Simulation summary

amorphous In-Ga-Zn-O (In:Ga:Zn = 10:1:1), O atom (bonded to 3 In and 1 Zn; 3.14 Å from the defect) at interstitial H (charge -1; as a hydroxyl; nearest metals In at 2.5 Å, In at 2.6 Å, In at 2.8 Å, In at 2.8 Å and Zn at 3.4 Å) by DFT (r2SCAN) (remark: not checked against measurements; a learned potential made the glass; it may ionize in a larger cell; metals trap two of the electrons, and in HSE06 such forms are almost never as stable as charge +1; without the cell's charged background, about 0.2 eV higher per unit of positive charge; with the core hole its sign may differ) → initial-state O 1s core-level shift (CLS) from the mean O binding energy in the defect-free film 0.56 eV, initial-state O 1s core-level binding energy shift relative to the same atom in the defect-free structure 0.03 eV
interstitial O in amorphous Ga-Zn oxide (Ga:Zn = 1:1), at a site where it rests at charge 0 as a peroxide ion, with O bonded to Zn at 1.96 Å, Zn at 1.98 Å, and O bonded to Ga at 1.91 Å, Zn at 2.17 Å by DFT (r2SCAN) (remark: a learned potential made the glass; not checked against measurements, and a related check on crystals missed; a single hole may be bound too weakly; one site in one model) → trap depth Ec − Et (0/-1) 1.06 eV, trap depth Ec − Et (-1/-2) 1.12 eV, trap level Et − Ev (0/-1) 0.86 eV, trap level Et − Ev (-1/-2) 0.80 eV
gas-phase reaction SiI3OCH(CH3)2 → CH3CHCH2 + SiI3OH by PBE0-D3(BJ) (remark: not checked against measurements) → heat of reaction, ΔH, at 298 K 80.6 kJ/mol, reaction entropy at 298 K and 1 bar 192 J/(mol K)
aqueous conversion of [MoO3(C2H3O2)2(H2O)]²⁻ (distorted octahedral, singlet, ligand bound by 2 carboxyl O) to [MoO3(C2H3O2)2]²⁻ (octahedral, singlet, ligand bound by 3 carboxyl O), balanced by liquid water; ligand, in any protonation state: acetate by ωB97M-V/SMD//B3LYP-D4 with no outer waters (remark: not checked against measurements) → ΔG°(25 °C) -9.2 kJ/mol
gaseous OsI⁻, quintet, anion of: osmium monoiodide by B2GP-PLYP-D3(BJ)//ωB97X-D3(BJ) (remark: the triplet is spin-contaminated, so the true gap may differ much) → ΔE_elec(triplet − quintet) 0.65 eV
perovskite-structured SrTiO3, (110) film at +0.5% biaxial strain, space group Cc, pseudocubic axes a ≤ b, single domain at 0 K and fixed strain by DFT (LDA) (remark: the same calculation in r2SCAN+rVV10 missed its lab check; functionals disagree on how polar it is; seems to include a switch that may be irreversible; the cell is polar, so this may be a frozen ferroelectric's response; its symmetry isn't settled; r2SCAN+rVV10 missed a lab check of how strain shifts anatase's soft mode; omits the quantum motion that keeps real SrTiO3 non-polar) → electric-field-induced polarisation at 1 MV/cm along the softer of the two film-normal directions 23.87 μC cm⁻², out-of-plane energy storage density at 1 MV/cm (softer polarity) 5.89 J/cm³
adsorbate-free W (110) facet, surface W atom (bonded to 10 W, and to Cl of the adsorbate; level with the adsorbate-free surface's top heavy atom; one of 2 alike) beside reacted ClF3 (split into Cl (on W) and 3 × F (on W)), surface concentration Γ = 0.88 nm⁻² by RPBE ΔSCF on r2SCAN+rVV10 geometries (remark: its lab check passed, but had no case like this; other products may be lower) → W 4f7/2 BE (vs. EF, one-point calibration to experiment) 31.21 eV, tungsten 4f7/2 core-electron binding energy shift (ΔCEBE) from the same level in the substrate -0.18 eV
magnesium- and germanium-codoped wurtzite GaN, with 12.5% and 12.5% of cation sites occupied, respectively, zero stress, one Ga36Mg6Ge6N48 special quasirandom structure (SQS) by r2SCAN+rVV10 → mean Z* of N normal to the c axis -2.60 e, mean Z*zz of N (z ∥ c) -2.72 e
H-covered Si(001)-2×1, with its top three layers of Ge, reaction H* + H* → H2(g) (recombinative desorption; both atoms leave one Ge atom) with both atoms from the first of two neighbouring top atoms that aren't dimerised (GeH-H and GeH-H), lateral cell area of 2.36 nm² by transition-state theory on rev-vdW-DF2//r2SCAN+rVV10 (remark: r2SCAN+rVV10 missed its lab check on barriers) → log10 of the rate constant in s⁻¹ at 400 °C 3.0, log10 of the rate constant in s⁻¹ at 600 °C 5.5, log10 of the rate constant in s⁻¹ at 800 °C 7.1, log10 of the rate constant in s⁻¹ at 1000 °C 8.1
epsilon-Au3In, axes labelled so that a is shorter than b by r2SCAN + Boltzmann transport (remark: this method missed its lab check) → electron mean free path in the a direction at 295 K, as the ρλ product over the electron-phonon resistivity 9.07 nm, electron mean free path λ along b at 295 K, from the ρλ product and the phonon-limited resistivity 7.76 nm, c-axis electron mean free path at 295 K, ρλ/ρph 8.58 nm, electron mean free path along [100], weighted by contribution to the current, at 295 K 9.55 nm, λe along b (current-weighted, T = 295 K) 8.31 nm, current-weighted electron mean free path along the c axis at 295 K 9.02 nm
GaF3(01-12) at its fivefold site, reaction Ga(NMe2)* + F* + Ga(NMe2)3(g) → Ga(NMe2)2* + GaF(NMe2)2(g) at a top Ga atom (originally bonded to 5 F), A = 2.01 nm² per surface cell by HSE06-D3(BJ)//r2SCAN+rVV10 (remark: not checked against measurements; a state may be metastable; a structure isn't fully relaxed; its electronic state is in doubt) → reaction energy of the ligand's uptake -1.44 eV
trigonal Pt2Al3 (P-3m1, #164), random distribution of aluminum vacancies, Al-site fraction 10%, overall site fraction 6.0/100, no phonons, direction-averaged by r2SCAN + Kubo-Greenwood on PBEsol geometries (remark: not checked against measurements; spin-orbit coupling, which is left out, would probably raise it) → residual electrical resistivity 49.2 micro-ohm cm, ratio of residual resistivity ρ0 to defect content 8.2 μΩ cm per % of sites
a-InGaZnO4 at a low density of 4.75 g/cm³, O atom (neighbours Ga at 1.94 Å (which has 3 O), Zn at 2.10 Å (4 O), In at 2.22 Å (4 O), In at 2.35 Å (5 O); H at 1.90 Å; 1.9 Å from the defect) at an O vacancy holding two H (charge +1; as two H on metals; the missing O was bonded to 2 In and 1 Ga; nearest metals Ga at 1.7 Å, In at 2.0 Å, In at 2.4 Å, Ga at 3.3 Å and Zn at 3.9 Å) by DFT (r2SCAN) (remark: a learned potential made the glass; the structure isn't a minimum in HSE06; this form is never the stable one in HSE06) → integrated s spin density within the atom's PAW sphere 0.011 electrons, p-orbital spin population in the atom's PAW sphere 0.175 electrons
CH3O adlayer on the Al-terminated RuAl (100) facet, lateral cell area: 1.07 nm² by rev-vdW-DF2 (remark: not checked against measurements) → average formation energy per adsorbate at a coverage of 0.9 nm⁻², relative to gas-phase CH4, H2O and H2 -0.34 eV, average formation energy per adsorbate at a coverage of 2.8 nm⁻², relative to gas-phase CH4, H2O and H2 -0.37 eV, average formation energy per adsorbate at a coverage of 5.6 nm⁻², relative to gas-phase CH4, H2O and H2 -0.33 eV, average formation energy per adsorbate at a coverage of 7.4 nm⁻², relative to gas-phase CH4, H2O and H2 -0.28 eV, average formation energy per adsorbate at a coverage of 8.4 nm⁻², relative to gas-phase CH4, H2O and H2 -0.22 eV, average formation energy per adsorbate at a coverage of 11.2 nm⁻², relative to gas-phase CH4, H2O and H2 0.17 eV
the reaction CCHC(C)O* → CCHCO* + C* on Ru(10-15) by harmonic transition-state theory on optB88-vdW//rev-vdW-DF2 (remark: the same calculation in rev-vdW-DF2 missed its lab check on barriers) → log10(k1/s⁻¹), forward step, T = 200 °C 0.0, log10(k1/s⁻¹), forward step, T = 300 °C 2.3, log10(k1/s⁻¹), forward step, T = 400 °C 3.9, lg(k_rev/s⁻¹) at 300 °C, site-normalised, unit coverages 3.3
amorphous In-Ga-Zn oxide (In:Ga:Zn = 2:1:2), O atom (bonded to 2 In and 2 Zn at 1.91 to 2.16 Å), defect-free, quenched sample 3 by LAK on r2SCAN geometries (remark: such values missed their lab check; a learned potential made the glass) → ¹⁷O quadrupolar coupling constant C_Q 2.31 MHz
amorphous SiO2 sandwiched between TiN(001) electrodes with 1.7 additional O atoms/nm², Ti atom (bonded to 5 N at 1.98 to 2.17 Å; in the electrode's outer plane) in a stack by r2SCAN ΔSCF (remark: atoms' shifts narrowly missed their lab check; one small model of the interface) → Ti 2p3/2 BE (vs. EF, calibrated to one measured line) 455.28 eV, ΔBE (Ti 2p, vs. electrode-interior mean) 0.19 eV
the gas-phase dissociative electron attachment e⁻ + WMe → W + CH3⁻ by B2GP-PLYP-D3(BJ)//ωB97X-D3(BJ) (remark: not checked against measurements; a ground state's spin is unsure) → thermodynamic threshold energy at 0 K 2.80 eV
pristine W(110) compared to a-SiO2 with a surface OH density of 4.1 per nm², initial uptake of tricarbonyl(trimethylenemethane)ruthenium after the inhibitor acetic acid (100 Pa; a layer with a one-molecule gap in each cell wherever it stays), precursor partial pressure 10 Pa by transition-state theory on optB88-vdW//r2SCAN+rVV10 (no better than guessing on published processes) (remark: r2SCAN+rVV10 missed its lab check on sticking probabilities; first steps on ideal surfaces, not a film's selectivity; one patch of a glass that a learned potential made; the reference surface relaxed to a lower form; the slab has a lower form; this approach missed its lab check on selectivity; uptake on W(110) is rough) → lg of the substrate-to-substrate uptake rate ratio, W(110) divided by SiO2, T = 150 °C -16.1
atomic O coadsorbed with 5.3 preadsorbed Cl atoms per nm² on Mo(110), lateral cell area: 1.12 nm² by RPBE//rev-vdW-DF2 (remark: the same calculation in rev-vdW-DF2 missed its lab check on clean surfaces) → formation energy referenced to gas-phase H2O and H2 -0.93 eV, ΔE_ads relative to the clean surface (positive = weaker adsorption) 0.48 eV
O vacancy in the vicinity of the a-InGaZnO4/a-Al2O3 interface, 0.6 Å into the amorphous Al2O3 from interface 1, total charge +2, reaction: H in the O vacancy + H on a nearby anion → the vacancy + H2 by HSE06 + transition-state theory with a kT/h prefactor (remark: one path at one site in one model; not checked against measurements) → decadic logarithm of the forward rate constant in 1/s, corrected for zero-point energy, at 125 °C -3.4, decadic logarithm of the forward rate constant in 1/s, corrected for zero-point energy, at 400 °C 3.5, log10 kr (s⁻¹, ZPE-corrected, T = 125 °C) 4.8, log10 kr (s⁻¹, ZPE-corrected, T = 400 °C) 8.4
substitutional Co on the Hf site in freestanding 1T-HfS2 monolayer by rev-vdW-DF2 → equilibrium charge state at midgap -1 e
monoclinic (P21/c) Hf0.5Zr0.5O2 with Sc on 3.12% of the cation sites and Ta on 3.12% of the cation sites, stress-free, one quasi-random Hf15Zr15ScTaO64 cell by DFT (PBEsol) → average clamped static dielectric constant 19.6, smallest principal static relative permittivity, strain-clamped 16.0, intermediate principal low-frequency dielectric constant at constant strain, ionic plus electronic 20.4, maximum principal static dielectric constant, strain-clamped 22.4
reaction Ti(N(CH3)2)4(g) + 2 SiH2I2(g) → TiSi2(s) + 4 CH3NCH2(g) + 2 H2(g) + 4 HI(g) by CCSD(T) with measured sublimation enthalpies and rev-vdW-DF2's formation energy of the solid → enthalpy of reaction at 298 K 6.28 eV